Calculated properties

hexagonal Zr3C2S in P63/mmc was studied in r2SCAN meta-GGA, where its cell length a equals 3.412 Å and its c equals 17.54 Å.